DFT results

Within HSE, Ba6Y2PtRu3O18 (P3m1) is found to have a calculated band gap of 1.23 eV. Within r²SCAN, Li2TlSb (Fm-3m) is found to have an E_form of -0.47 eV atom⁻¹.